Relaxed structures from a DFT study of interstitial Ga near the interface of amorphous HfO2 on amorphous InGaZn4O7

They can include metastable forms and reference structures, such as a clean host or a free molecule. Learned potentials proposed many of the starting structures, and made any amorphous part.

A periodic cell (Ga12Hf40In11O157Zn44, charge +2, net moment 1 μB), relaxed in r2SCAN:
264
Lattice="11 0 0 0 11 0 0 0 26.5684" pbc="T T T"
O 4.434 8.602 0.104
O 0.018 7.201 0.494
O 2.978 6.438 0.638
O 9.747 9.994 0.766
In 1.383 2.551 0.868
O 6.776 8.967 0.967
Zn 7.262 7.095 1.069
O 6.153 5.522 1.268
O 1.952 9.892 1.348
Zn 5.826 1.825 1.465
O 1.203 4.536 1.465
Zn 2.984 8.302 1.476
O 5.168 10.976 1.515
O 10.495 1.676 1.603
In 7.883 10.514 1.754
Zn 4.41 5.898 1.997
Zn 0.248 9.781 2.046
Zn 3.318 0.084 2.144
Zn 10.062 7.061 2.063
O 7.637 1.474 2.418
O 2.438 1.811 2.519
O 5.2 3.323 2.487
Zn 5.508 9.113 2.572
Ga 9.177 2.417 2.735
O 8.787 4.18 2.709
Zn 6.8 4.366 2.724
O 8.359 7.146 2.743
O 4.269 7.727 2.88
Zn 1.463 5.157 3.24
O 3.41 5.41 3.633
O 0.063 6.459 3.665
O 10.451 9.33 3.731
O 6.981 9.938 3.663
Zn 0.938 1.885 3.806
In 3.672 3.209 3.81
O 3.96 10.562 3.973
In 8.858 5.704 4.254
Zn 5.731 0.284 4.395
O 10.017 1.894 4.378
O 1.675 3.563 4.475
O 2.175 8.359 4.501
O 6.92 4.904 4.636
Ga 3.587 7.024 4.636
Ga 0.379 7.978 4.692
Zn 10.162 10.97 4.786
Zn 8 8.866 4.852
O 5 2.068 5.028
O 1.259 0.308 5.121
Ga 2.72 10.025 5.166
Zn 6.354 3.348 5.55
O 8.19 7.217 5.716
O 5.021 7.41 5.716
Zn 0.992 4.753 5.947
O 9.981 4.98 5.895
Zn 9.569 3.063 6.124
O 8.867 10.325 6.064
Zn 6.419 6.13 6.198
O 2.36 6.135 6.252
O 5.997 10.841 6.374
O 0.028 7.956 6.481
Ga 1.181 1.386 6.671
O 7.791 2.388 6.658
Zn 4.673 1.31 6.787
Zn 5.308 8.994 6.786
Ga 7.682 0.496 6.928
O 0.447 3.036 6.915
O 5.284 4.486 6.91
O 3.266 9.489 6.876
O 2.845 1.134 7.402
In 9.426 6.61 7.37
Zn 10.309 9.573 7.424
Zn 3.644 5.301 7.506
Zn 1.971 7.691 7.535
O 10.972 0.409 7.667
O 7.572 5.547 7.969
O 6.334 8.355 8.353
O 5.219 2.018 8.513
In 6.524 3.686 8.474
Ga 2.647 10.474 8.468
O 7.7 0.281 8.733
Zn 0.613 3.904 8.733
O 10.678 5.599 8.731
O 9.402 8.404 8.742
O 1.328 9.168 8.723
O 2.576 4.163 8.889
O 3.437 6.939 8.853
Zn 3.294 2.375 9.215
Ga 0.194 0.957 9.432
Zn 4.626 8.365 9.467
Zn 5.736 0.541 9.627
In 6.721 6.478 9.64
O 4.164 10.257 9.592
O 2.001 0.792 9.812
O 10.64 2.628 9.825
In 7.715 9.361 9.792
O 5.316 4.915 10.041
In 10.944 8.966 10.345
Zn 8.264 1.386 10.411
O 7.35 3.144 10.428
O 10.076 10.894 10.372
In 3.255 5.537 10.453
Ga 10.289 5.939 10.474
O 8.432 6.141 10.881
O 6.041 8.028 10.87
O 4.05 2.111 11.037
O 0.575 7.123 11.048
O 6.909 0.002 11.085
Zn 5.556 3.364 11.376
In 3.31 0.015 11.526
O 8.943 8.878 11.501
Zn 8.418 4.289 11.642
O 10.417 4.578 11.734
Zn 10.768 2.652 11.783
O 1.571 9.809 11.901
O 2.275 4.612 12.088
O 3.711 6.898 12.115
Zn 2.076 7.976 12.165
Zn 9.386 10.654 12.235
O 9.079 1.625 12.284
Zn 2.738 2.694 12.409
Zn 8.289 7.402 12.544
Ga 5.157 7.977 12.581
O 4.692 9.769 12.584
Zn 6.368 10.799 12.927
O 1.013 1.852 12.996
Zn 0.581 5.465 13.066
O 5.142 4.026 13.17
O 6.535 7.039 13.418
O 3.7 0.978 13.459
O 8.189 4.13 13.575
Zn 3.501 5.167 13.591
Zn 1.032 10.908 13.686
O 6.538 1.63 13.771
Ga 8.266 2.295 13.847
O 1.377 7.152 13.767
O 9.542 6.693 13.878
O 10.207 10.011 13.864
Zn 6.483 5.098 13.978
Zn 10.736 8.159 14.29
O 7.152 9.602 14.267
O 2.965 3.25 14.415
O 10.951 4.305 14.648
Zn 4.073 10.297 14.591
Hf 4.81 2.259 14.666
O 4.509 8.24 14.716
O 2.172 9.777 14.879
Hf 1.153 2.733 14.998
O 9.307 1.548 15.169
Hf 9.29 5.283 15.328
Hf 8.729 10.359 15.341
O 3.117 5.802 15.419
Hf 2.566 7.754 15.392
Hf 6.504 7.856 15.501
O 0.964 0.911 15.643
O 7.273 5.913 15.612
O 4.76 0.709 16.015
O 5.142 3.796 16.025
O 0.63 7.994 16.136
O 8.46 8.369 16.091
O 8.223 3.788 16.247
O 7.527 0.491 16.526
O 10.216 10.046 16.618
O 1.869 3.347 16.838
Hf 1.292 10.3 16.853
O 5.373 6.559 17.003
O 5.87 9.108 16.989
Hf 3.428 4.668 17.075
O 9.821 6.045 17.131
Hf 8.753 2.075 17.198
O 2.884 8.774 17.186
Hf 6.616 4.725 17.359
Hf 10.064 8.062 17.409
Hf 5.846 0.07 17.636
O 1.957 0.683 18.106
O 10.276 3.523 18.075
Hf 4.467 7.934 18.157
O 10.168 1.051 18.302
O 7.265 2.861 18.323
O 2.991 6.217 18.326
Hf 0.941 2.307 18.51
O 4.903 4.258 18.488
O 0.296 9.397 18.629
O 7.696 5.835 18.764
O 8.747 8.66 18.905
O 7.512 0.266 18.986
O 4.738 9.874 18.959
O 5.115 1.483 19.21
Hf 9.583 5.102 19.171
O 2.327 3.765 19.288
O 0.333 6.834 19.363
Hf 9.381 10.598 19.527
O 5.641 7.409 19.797
Hf 4.213 3.213 20.062
Hf 1.885 5.658 20.076
Hf 7.673 7.632 20.234
Hf 7.218 1.96 20.266
Hf 1.063 8.733 20.328
O 8.636 3.631 20.396
O 0.643 1.982 20.531
O 2.764 7.575 20.638
O 2.414 10.265 20.575
Hf 4.373 10.949 20.552
O 8.99 1.094 20.842
O 10.947 4.645 20.751
O 9.025 6.398 20.918
O 10.903 10.334 21.04
O 5.925 3.378 21.115
O 3.671 5.062 21.141
O 3.347 1.639 21.184
O 8.374 9.503 21.292
O 6.186 0.492 21.422
Hf 10.009 2.708 21.551
Hf 4.714 7.358 21.612
Hf 1.603 0.678 21.807
O 4.735 9.41 21.89
O 6.741 7.929 22.126
O 10.987 7.975 22.056
O 1.456 5.917 22.297
Hf 10.282 5.872 22.405
O 5.742 5.85 22.644
O 7.917 2.503 22.717
Hf 6.643 9.985 22.658
Hf 9.886 9.893 22.802
Hf 6.622 4.067 22.922
O 10.88 1.185 22.957
O 1.93 3.343 23.004
Hf 3.173 4.784 23.11
O 1.641 9.726 23.053
O 10.363 3.878 23.226
O 3.611 7.202 23.346
O 8.336 5.488 23.403
Hf 1.601 7.7 23.399
O 8.287 10.89 23.55
O 4.736 3.475 23.656
O 8.88 8.261 23.741
O 2.358 1.008 23.793
Hf 7.128 7.062 24.067
O 5.757 0.575 24.243
Hf 0.709 2.542 24.372
O 0.013 6.727 24.465
O 6.123 8.882 24.493
Hf 7.622 1.49 24.611
Hf 4.061 1.894 24.846
O 10.729 9.791 24.783
Zn 9.193 4.159 24.876
O 2.522 5.625 24.862
O 7.305 3.593 24.969
Hf 1.872 10.403 25.031
O 5.639 6.107 25.232
O 9.509 1.866 25.294
O 2.16 8.372 25.251
Hf 3.944 7.136 25.473
Hf 9.88 8.101 25.529
O 3.696 0.016 25.743
O 2.456 2.898 25.667
O 0.013 4.067 25.714
O 8.224 7.041 25.906
O 0.842 0.928 25.992
Hf 5.606 10.17 26.068
Zn 5.973 4.377 26.237
O 7.376 0.34 26.334
O 5.247 2.542 26.304
Hf 1.141 5.644 26.345
Ga 10.081 0.675 26.552

A periodic cell (Ga12Hf40In11O157Zn44, net moment 1 μB), relaxed in r2SCAN:
264
Lattice="11 0 0 0 11 0 0 0 26.5684" pbc="T T T"
O 4.543 8.659 0.066
O 9.89 9.851 0.401
O 2.981 6.487 0.641
O 10.926 7.194 0.579
In 1.161 2.579 0.866
O 6.886 9.174 0.999
Zn 7.26 7.238 1.117
O 1.979 9.963 1.168
O 6.183 5.625 1.26
O 5.115 0.105 1.443
O 10.244 1.758 1.445
Zn 2.992 8.364 1.386
Zn 5.738 1.977 1.51
O 1.227 4.572 1.473
Zn 0.225 9.932 1.851
Zn 4.348 5.758 1.954
Zn 3.252 0.184 2.064
In 8.056 10.574 2.075
Zn 10.106 7.472 2.286
O 4.977 3.563 2.418
Zn 5.4 9.275 2.438
O 2.272 1.826 2.497
O 7.356 1.645 2.574
O 8.728 4.225 2.638
Ga 9.023 2.434 2.72
Zn 6.736 4.411 2.71
O 4.315 7.742 2.734
O 8.296 7.261 2.866
Zn 1.407 5.161 3.268
O 10.707 9.105 3.532
O 3.342 5.483 3.685
O 0.006 6.393 3.749
In 3.546 3.228 3.815
O 6.723 9.864 3.751
Zn 0.839 1.814 3.871
O 3.894 10.564 3.861
In 8.889 5.626 4.232
Zn 9.6 10.805 4.216
O 9.925 1.915 4.315
Zn 5.631 0.316 4.413
Ga 3.769 7.144 4.449
O 1.583 3.548 4.484
Zn 7.643 8.436 4.5
O 6.901 4.872 4.62
O 2.281 8.3 4.591
Ga 0.492 7.899 4.744
O 4.891 2.095 5.008
O 1.306 0.297 5.11
Ga 2.726 10.046 5.147
Zn 6.289 3.333 5.53
O 5.137 7.454 5.615
O 8.17 7.129 5.712
O 9.913 4.899 5.931
Zn 0.901 4.649 6.005
O 8.889 10.453 5.976
Zn 9.514 2.968 6.068
Zn 6.421 6.079 6.227
O 5.952 10.898 6.386
O 2.163 5.991 6.497
O 10.996 7.95 6.492
Ga 1.133 1.273 6.672
O 7.715 2.4 6.674
Zn 4.608 1.32 6.8
Zn 5.327 9.022 6.772
O 3.354 9.6 6.847
Ga 7.662 0.492 6.885
O 0.348 2.901 6.938
O 5.277 4.481 6.928
Zn 10.125 9.585 7.24
In 9.422 6.569 7.36
O 2.805 1.173 7.464
Zn 3.6 5.203 7.523
Zn 1.849 7.503 7.683
O 0.112 0.204 7.76
O 7.581 5.509 7.99
O 6.328 8.327 8.333
O 5.215 2.004 8.527
In 6.562 3.629 8.459
Ga 2.664 10.433 8.462
O 7.719 0.247 8.701
Zn 0.594 3.849 8.722
O 10.688 5.575 8.744
O 9.401 8.404 8.697
O 3.504 6.848 8.889
O 1.512 9.011 8.85
O 2.549 4.093 8.957
Zn 3.289 2.318 9.243
Zn 4.615 8.336 9.438
Ga 0.236 0.896 9.467
Zn 5.768 0.504 9.589
In 6.702 6.429 9.644
O 4.203 10.235 9.593
O 10.634 2.56 9.83
In 7.707 9.323 9.769
O 2.029 0.721 9.868
O 5.341 4.848 10.081
In 10.934 8.917 10.264
Zn 8.308 1.337 10.396
O 7.381 3.087 10.434
O 10.094 10.85 10.402
In 3.29 5.472 10.479
Ga 10.284 5.895 10.487
O 8.428 6.096 10.892
O 6.039 7.994 10.858
O 4.065 2.072 11.07
O 0.536 7.104 11.086
O 6.934 10.973 11.073
Zn 5.586 3.302 11.386
O 8.934 8.833 11.482
In 3.343 10.967 11.532
Zn 8.42 4.243 11.647
O 10.424 4.534 11.745
Zn 10.771 2.607 11.785
O 1.601 9.785 11.952
O 2.28 4.584 12.12
O 3.718 6.859 12.154
Zn 2.068 7.94 12.165
Zn 9.394 10.591 12.239
O 9.095 1.576 12.307
Zn 2.752 2.662 12.414
Zn 8.299 7.365 12.539
Ga 5.174 7.941 12.559
O 4.725 9.732 12.604
Zn 6.399 10.772 12.918
O 1.029 1.824 12.996
Zn 0.599 5.436 13.068
O 5.165 3.991 13.188
O 6.543 7.026 13.433
O 3.731 0.935 13.49
O 8.203 4.103 13.59
Zn 3.523 5.142 13.602
Zn 1.059 10.858 13.673
O 6.559 1.598 13.787
O 1.393 7.124 13.793
Ga 8.286 2.265 13.858
O 9.546 6.673 13.891
O 10.214 9.979 13.881
Zn 6.498 5.081 13.985
Zn 10.753 8.13 14.302
O 7.164 9.593 14.29
O 2.98 3.215 14.422
Zn 4.097 10.265 14.607
Hf 4.828 2.233 14.676
O 10.962 4.283 14.657
O 4.521 8.226 14.77
O 2.195 9.745 14.903
Hf 1.159 2.699 14.984
O 9.325 1.541 15.197
Hf 9.301 5.261 15.334
O 3.143 5.772 15.431
Hf 2.585 7.724 15.422
Hf 8.746 10.346 15.357
Hf 6.513 7.848 15.523
O 0.976 0.876 15.624
O 7.283 5.9 15.621
O 4.781 0.704 16.049
O 5.157 3.776 16.047
O 8.475 8.359 16.111
O 0.647 7.983 16.157
O 8.23 3.777 16.267
O 7.545 0.483 16.546
O 10.231 10.032 16.636
O 1.873 3.314 16.821
Hf 1.31 10.284 16.851
O 5.41 6.569 17.036
O 5.889 9.109 17.016
Hf 3.435 4.623 17.082
O 9.837 6.035 17.13
Hf 8.757 2.071 17.23
O 2.898 8.77 17.214
Hf 6.631 4.728 17.381
Hf 10.084 8.052 17.433
Hf 5.868 0.071 17.66
O 1.983 0.678 18.085
O 10.302 3.523 18.08
Hf 4.478 7.933 18.19
O 10.197 1.051 18.304
O 2.992 6.203 18.284
O 7.284 2.883 18.358
Hf 0.967 2.297 18.503
O 4.92 4.267 18.503
O 0.311 9.406 18.644
O 7.728 5.844 18.781
O 8.758 8.669 18.912
O 7.549 0.31 19.006
O 4.779 9.875 18.991
O 5.129 1.492 19.229
O 2.361 3.776 19.242
Hf 9.625 5.112 19.177
O 0.344 6.851 19.337
Hf 9.409 10.608 19.535
O 5.664 7.403 19.817
Hf 1.915 5.675 20.047
Hf 4.226 3.228 20.084
Hf 7.692 7.622 20.242
Hf 7.26 1.994 20.323
Hf 1.116 8.758 20.325
O 8.703 3.644 20.388
O 0.717 1.989 20.523
O 2.839 7.594 20.528
O 2.451 10.296 20.543
Hf 4.41 10.973 20.57
O 0.015 4.667 20.739
O 9.044 1.115 20.855
O 9.067 6.409 20.933
O 10.952 10.353 21.041
O 5.943 3.434 21.107
O 3.641 5.052 21.14
O 3.388 1.655 21.234
O 8.378 9.511 21.271
O 6.216 0.525 21.46
Hf 10.1 2.734 21.529
Hf 4.711 7.405 21.631
Hf 1.658 0.671 21.857
O 4.78 9.442 21.902
O 6.762 7.937 22.131
O 0.013 8.041 22.052
O 1.469 6.019 22.303
Hf 10.322 5.9 22.434
O 5.7 5.883 22.623
O 7.871 2.55 22.654
Hf 6.695 9.981 22.663
Hf 9.89 9.9 22.768
O 10.906 1.199 22.92
Hf 6.585 4.134 22.937
O 1.898 3.397 23.036
O 1.913 9.769 23.045
Hf 3.13 4.833 23.126
O 10.358 3.926 23.198
O 8.326 5.536 23.415
O 3.586 7.263 23.359
Hf 1.56 7.808 23.477
O 8.325 10.936 23.525
O 4.709 3.513 23.665
O 2.331 1.074 23.848
O 8.86 8.323 23.764
Hf 7.167 7.118 24.103
O 5.827 0.659 24.356
Hf 0.681 2.522 24.407
Hf 7.665 1.582 24.524
O 0.004 6.73 24.502
O 6.192 8.971 24.496
O 10.933 9.595 24.525
Hf 4.044 1.963 24.913
O 7.294 3.647 24.947
Zn 9.212 4.199 24.874
O 2.53 5.64 24.901
O 9.573 2.013 25.117
Hf 1.912 10.449 25.11
O 5.646 6.15 25.206
O 2.187 8.394 25.331
Hf 3.951 7.172 25.473
Hf 9.882 8.184 25.605
O 3.757 0.053 25.722
O 2.4 2.846 25.745
O 0.023 4.105 25.735
O 8.197 7.122 25.937
O 0.678 0.883 25.951
Hf 5.726 10.258 26.111
Zn 6.017 4.465 26.244
O 5.222 2.669 26.341
O 7.71 0.502 26.351
Hf 1.107 5.709 26.381
Ga 9.769 0.705 26.464

A periodic cell (Ga12Hf40In11O157Zn44, charge +3), relaxed in HSE06:
264
Lattice="11 0 0 0 11 0 0 0 26.5684" pbc="T T T"
O 4.414 8.618 0.019
O 10.945 7.1 0.484
O 2.936 6.455 0.666
In 1.374 2.408 0.931
O 9.749 9.935 0.938
O 6.763 8.948 0.988
Zn 7.33 7.084 1.104
O 6.188 5.523 1.307
O 5.333 0.036 1.443
O 2 9.98 1.361
Zn 5.882 1.908 1.482
O 1.226 4.421 1.464
Zn 2.966 8.345 1.455
In 7.881 10.509 1.757
Zn 4.441 5.962 1.989
Zn 3.455 0.121 2.079
Zn 0.287 10.394 2.065
O 10.859 1.5 2.168
Zn 10.185 7.573 2.16
O 7.796 1.49 2.292
O 2.642 1.85 2.503
Zn 5.55 9.112 2.633
O 5.394 3.297 2.668
Zn 6.946 4.403 2.738
O 8.445 7.203 2.74
O 8.919 4.127 2.774
Ga 9.288 2.36 2.881
O 4.266 7.761 2.86
Zn 1.474 5.177 3.192
O 3.439 5.429 3.616
O 0.142 6.56 3.637
O 10.588 9.403 3.712
O 7.015 9.981 3.684
Zn 0.995 1.905 3.805
In 3.719 3.239 3.779
O 4.046 10.545 3.926
In 8.989 5.757 4.196
Zn 5.753 0.321 4.445
O 1.718 3.583 4.447
O 9.948 1.897 4.605
Ga 3.631 7.033 4.642
O 2.261 8.391 4.56
O 7.067 4.922 4.664
Ga 0.468 8.044 4.7
Zn 10.211 10.981 4.849
Zn 8.018 8.908 4.897
O 1.349 0.36 5.125
O 4.992 2.099 5.077
Ga 2.802 10.072 5.148
Zn 6.361 3.393 5.525
O 8.266 7.242 5.703
O 5.087 7.436 5.685
Zn 1.049 4.757 5.935
O 10.047 5.028 5.878
O 8.88 10.35 6.1
Zn 9.578 3.128 6.169
Zn 6.498 6.152 6.165
O 2.418 6.142 6.253
O 6.039 10.874 6.395
O 0.074 7.989 6.476
Ga 1.217 1.423 6.679
O 7.779 2.441 6.742
Zn 4.699 1.338 6.827
Zn 5.334 9.007 6.806
O 0.501 3.072 6.933
O 5.337 4.522 6.914
O 3.337 9.567 6.867
Ga 7.71 0.54 6.962
O 2.867 1.172 7.433
In 9.469 6.624 7.354
Zn 10.336 9.585 7.438
Zn 3.696 5.321 7.533
Zn 1.999 7.691 7.544
O 0.021 0.422 7.658
O 7.614 5.567 7.98
O 6.355 8.369 8.37
O 5.256 2.045 8.541
In 6.568 3.698 8.457
Ga 2.675 10.496 8.471
O 10.687 5.609 8.728
O 9.425 8.407 8.734
O 1.366 9.182 8.711
O 7.729 0.283 8.753
Zn 0.648 3.926 8.753
O 2.615 4.183 8.914
O 3.467 6.947 8.862
Zn 3.317 2.385 9.235
Ga 0.226 0.956 9.43
Zn 4.65 8.374 9.5
In 6.75 6.482 9.634
O 4.178 10.264 9.602
Zn 5.739 0.552 9.65
O 2.023 0.787 9.821
O 10.691 2.625 9.824
In 7.739 9.367 9.788
O 5.346 4.931 10.031
In 10.968 8.975 10.325
Zn 8.256 1.39 10.424
O 7.363 3.157 10.412
O 10.115 10.885 10.361
In 3.297 5.543 10.465
Ga 10.293 5.954 10.466
O 8.445 6.14 10.873
O 6.076 8.013 10.87
O 4.068 2.094 11.048
O 0.57 7.145 11.022
O 6.923 10.99 11.085
Zn 5.562 3.369 11.364
In 3.31 0.003 11.537
O 8.954 8.875 11.475
Zn 8.442 4.293 11.633
O 10.436 4.583 11.711
Zn 10.777 2.649 11.783
O 1.579 9.812 11.9
O 2.309 4.615 12.088
O 3.714 6.933 12.06
Zn 2.065 7.971 12.159
Zn 9.409 10.643 12.219
O 9.086 1.622 12.272
Zn 2.751 2.687 12.416
Zn 8.291 7.407 12.536
Ga 5.163 7.97 12.571
O 4.691 9.755 12.574
Zn 6.355 10.789 12.924
O 1.022 1.848 12.996
Zn 0.577 5.445 13.075
O 5.143 4.015 13.169
O 6.532 7.036 13.415
O 3.708 0.955 13.459
O 8.187 4.112 13.56
Zn 3.494 5.115 13.628
Zn 1.02 10.894 13.695
O 6.534 1.617 13.766
Ga 8.256 2.279 13.829
O 1.375 7.136 13.753
O 9.535 6.671 13.871
O 10.19 9.997 13.86
Zn 6.489 5.093 13.959
Zn 10.726 8.141 14.286
O 7.135 9.594 14.273
O 2.966 3.217 14.423
O 10.938 4.278 14.645
Zn 4.061 10.274 14.602
Hf 4.809 2.23 14.673
O 4.495 8.217 14.713
O 2.16 9.759 14.887
Hf 1.148 2.712 15.001
O 9.261 1.52 15.162
Hf 9.271 5.263 15.32
Hf 8.711 10.341 15.346
O 3.089 5.777 15.437
Hf 2.551 7.729 15.383
Hf 6.49 7.839 15.498
O 0.938 0.895 15.649
O 7.256 5.893 15.605
O 4.768 0.688 16.018
O 5.122 3.775 16.031
O 0.615 7.969 16.12
O 8.447 8.345 16.075
O 8.197 3.773 16.243
O 7.531 0.447 16.575
O 10.204 10.013 16.606
O 1.858 3.307 16.838
Hf 1.27 10.265 16.844
O 5.361 6.527 17.001
O 5.854 9.077 17.004
Hf 3.403 4.638 17.095
O 9.8 6.015 17.126
Hf 8.74 2.064 17.186
O 2.862 8.732 17.18
Hf 6.582 4.687 17.341
Hf 10.046 8.034 17.392
Hf 5.829 0.037 17.659
O 10.267 3.482 18.046
O 1.931 0.632 18.119
Hf 4.453 7.909 18.143
O 10.13 1.018 18.302
O 7.238 2.811 18.31
O 2.978 6.187 18.347
Hf 0.92 2.258 18.505
O 4.879 4.215 18.491
O 0.281 9.353 18.605
O 7.674 5.81 18.76
O 8.725 8.613 18.885
O 7.449 0.203 19.037
O 4.69 9.847 18.969
O 5.088 1.443 19.24
Hf 9.568 5.051 19.156
O 2.309 3.732 19.265
O 0.327 6.798 19.356
Hf 9.342 10.564 19.517
O 5.583 7.352 19.796
Hf 4.175 3.17 20.064
Hf 1.861 5.622 20.07
Hf 7.638 7.529 20.16
Hf 7.188 1.927 20.273
Hf 1.034 8.695 20.304
O 8.632 3.58 20.357
O 0.634 1.94 20.529
Hf 4.347 10.911 20.582
O 10.931 4.604 20.728
O 2.715 7.522 20.686
O 2.399 10.199 20.727
O 8.962 1.064 20.83
O 9.004 6.336 20.889
O 10.873 10.296 21.003
O 5.889 3.362 21.107
O 3.318 1.602 21.201
O 3.604 4.978 21.182
O 8.378 9.436 21.27
O 6.147 0.461 21.471
Hf 10.001 2.671 21.525
Hf 4.67 7.308 21.619
Hf 1.567 0.672 21.864
O 4.759 9.345 21.877
O 10.975 7.918 21.999
O 6.739 7.829 22.066
O 1.405 5.859 22.315
Hf 10.239 5.825 22.386
Hf 6.712 9.869 22.554
O 7.838 2.485 22.661
O 5.673 5.83 22.696
Hf 9.911 9.815 22.768
Hf 6.511 4.04 22.925
O 10.824 1.151 22.95
O 1.802 3.222 23.024
Hf 3.012 4.672 23.122
O 10.281 3.848 23.204
O 1.305 9.723 23.19
O 8.258 5.444 23.391
O 3.563 7.238 23.373
Hf 1.562 7.673 23.386
O 8.282 10.849 23.463
O 4.635 3.433 23.672
O 8.883 8.172 23.69
O 2.326 0.917 23.863
Hf 7.079 7.028 24.041
O 10.98 6.683 24.406
O 6.199 8.916 24.429
O 5.742 0.678 24.463
Hf 7.634 1.489 24.47
Hf 0.557 2.479 24.452
Hf 4.018 1.889 24.947
O 7.219 3.538 24.95
Zn 9.101 4.186 24.854
O 2.468 5.578 24.882
O 10.467 9.829 24.932
O 9.502 1.843 25.214
Hf 1.833 10.405 25.166
O 5.591 6.135 25.259
O 2.058 8.356 25.258
Hf 3.864 7.102 25.474
Hf 9.839 7.946 25.505
O 2.305 2.825 25.695
O 10.89 4.077 25.71
O 3.668 0.007 25.815
O 8.18 6.967 25.881
Ga 9.758 0.192 26.057
O 0.649 0.842 26.076
Hf 5.653 10.132 26.06
O 7.698 0.16 26.186
Zn 5.938 4.414 26.242
O 5.079 2.67 26.433
Hf 1.091 5.556 26.398
